DFT results

## WY₃O₇ (Cmcm)
r2SCAN+U results
remark: the magnetic order is undecided
site magnetic moment (max.): 0.45 μB
J_s: 0.08 T
min(E_non-FM) − E_FM: 0.0 meV per magnetic atom

## Cd₂HgV₄Ti (P4/nmm)
r²SCAN results
site magnetic moment (max.): 1.10 μB
J_s: 0.00 T
absolute DOS spin polarization at E_F: 0.00 %
min(E_non-FM) − E_FM: -12 meV per magnetic atom

## Mo₃Yb₂O₁₂ (P4̄2₁m)
r²SCAN results
remark: the magnetic order is undecided
site magnetic moment (max.): 0.95 μB
J_s: 0.08 T
min(E_non-FM) − E_FM: 0.0 meV per magnetic atom

## MoSi62N (R3m)
r²SCAN results
site magnetic moment (max.): 1.38 μB
J_s: 0.00 T
min(E_non-FM) − E_FM: -4 meV per magnetic atom

## AlPt₆Co₃Nb₂₀ (Pm)
r²SCAN results
remark: the magnetic order is undecided
site magnetic moment (max.): 1.47 μB
J_s: 0.08 T
absolute DOS spin polarization at E_F: 6 %
min(E_non-FM) − E_FM: 1 meV per magnetic atom

## KTl3Cr2V2Cl10F2 (P1)
r²SCAN results
remark: the magnetic order is undecided
site magnetic moment (max.): 3.33 μB
J_s: 0.00 T
min(E_non-FM) − E_FM: -89 meV per magnetic atom

## Ti₂Al₃Y₃O₁₂ (Ia3̄d)
r²SCAN results
remark: the magnetic order is undecided
site magnetic moment (max.): 0.70 μB
J_s: 0.10 T
min(E_non-FM) − E_FM: 0.0 meV per magnetic atom

## PtCo₂Ge₄As₂ (P2₁/c)
r²SCAN results
remark: the magnetic order is undecided
site magnetic moment (max.): 0.71 μB
J_s: 0.00 T
absolute DOS spin polarization at E_F: 0.00 %
min(E_non-FM) − E_FM: -2.6 meV per magnetic atom

## Sr₇Ru₁₂O₄₀ (P1)
r²SCAN results
site magnetic moment (max.): 1.41 μB
J_s: 0.00 T
min(E_non-FM) − E_FM: -197 meV per magnetic atom

## GaV₂N (P6₃/mmc)
r²SCAN results
site magnetic moment (max.): 0.81 μB
J_s: 0.00 T
absolute DOS spin polarization at E_F: 0.00 %
min(E_non-FM) − E_FM: -10.4 meV per magnetic atom

## RhNi₄La (Cmmm)
r²SCAN results
site magnetic moment (max.): 0.62 μB
J_s: 0.29 T
absolute DOS spin polarization at E_F: 52 %
min(E_non-FM) − E_FM: 7 meV per magnetic atom

## RuCoTc₂ (Pmmn)
r²SCAN results
remark: the magnetic order is undecided
site magnetic moment (max.): 0.51 μB
J_s: 0.00 T
absolute DOS spin polarization at E_F: 0.00 %
min(E_non-FM) − E_FM: -0.7 meV per magnetic atom

## Cr₂Fe₆CuTe₆ (P1̄)
r²SCAN results
site magnetic moment (max.): 3.92 μB
J_s: 0.92 T
absolute DOS spin polarization at E_F: 19 %
min(E_non-FM) − E_FM: 22 meV per magnetic atom

## Ti9In3O2 (C2/m)
r²SCAN results
site magnetic moment (max.): 0.71 μB
J_s: 0.00 T
absolute DOS spin polarization at E_F: 0.00 %

## K2Ti3O6 (P21/m)
r²SCAN results
site magnetic moment (max.): 0.41 μB
J_s: 0.00 T

## NiWN2 (P63/mmc)
r²SCAN results
site magnetic moment (max.): 1.38 μB
J_s: 0.00 T
absolute DOS spin polarization at E_F: 0.00 %
min(E_non-FM) − E_FM: -92 meV per magnetic atom